First-principles data

Task: estimate the HSE06+rVV10 on r2SCAN+rVV10 geometries result for one Pb atom on suspended single-layer 1H-MoTe2 containing one Mo vacancy (remark: not checked against measurements; a trap on the path costs more to leave; leaving the opening costs more).
Answer: through-plane migration barrier across the sheet from the landing site 0.63 eV